First-principles data

shorted MFM stack of RuAl(110)/o-Hf0.5Zr0.5O2(001) (Pca21)/RuAl(110), 8 cation planes thick, ordered alloy, CsCl-type RuAl strained to fit the film, abrupt single-domain model, polarization counted from cubic fluorite, with 1 O added for each outermost cation at its top interface, polarized toward the top interface, planes counted from the interface that the polarization points away from by r2SCAN+rVV10 (remark: not checked against measurements) → out-of-plane polar shift between the cation and anion sublattices at cation layer 8 0.20 Å